DFT results

[r2SCAN shifted to the HSE06 gap] NiFeZr₂Sb₂ (I4̄2d, tetragonal): ordinary-ray index of refraction at a wavelength of 589 nm = 5.82, RI at 589 nm (along c) = 6.08
[r2SCAN shifted to the HSE06 gap] NbBa₅N₅ (Pbcm, orthorhombic): real part of the refractive index for E ∥ a at 589 nm = 2.76, refractive index along the b axis at 589 nm = 2.78, RI at 589 nm (along c) = 2.74